Calculated properties

| Formula | Case | Theory | Remark | d_avg of the bonds involved in the stretching mode [angstrom] | Cartesian interatomic force constant along the bond [eV/Å²] | Relative contribution of the named vibration to the band [%] |
|---|---|---|---|---|---|---|
| α-cristobalite SiO2(101) surface with 4.9 single silanol groups per nm² | band of the Al-O stretch of O bonded to two Al and C (mixed with the rock of CH3 bonded to C; skeletal bend at Al bonded to C and three O; one mode per cell) at the reacting site after the step O-SiMe3* + [AlMe2(OiPr)]2 → O-Al2Me3(OiPr)2* + SiMe4 (earlier: SiMe3(NMe2) binds at O-H and loses NMe2 as HNMe2), in-plane cell area of 1.6 nm² | r²SCAN+rVV10 | the product may have lower forms | 1.852 | 8.0 | 35 |